Simulation summary

interstitial fluorine impurity just beneath the (111) face of rhodium, the most weakly bound atom of an adsorbed layer of 10.6 F atoms/nm² (6 per cell), with the others left on the surface, most stable site 2.15 to 4.3 Å deep by r2SCAN+rVV10 on rescaled rev-vdW-DF2 geometries (remark: the same calculation in rev-vdW-DF2 missed its lab check on pure metals; the slab may have a lower magnetic state; metastable, as a structure with a displaced host atom lies lower) → energy relative to F on the surface 4.44 eV
interstitial F in the subsurface of Ni/Si-terminated NiSi(111), axes b < a < c, the most weakly bound atom of an adsorbed layer of 5.2 F atoms/nm² (4 per cell), with the others left on the surface, most stable site 2.15 to 4.3 Å deep by BEEF-vdW on rescaled rev-vdW-DF2 geometries (remark: the same calculation in rev-vdW-DF2 missed its lab check on pure metals) → energy relative to F on the surface 3.60 eV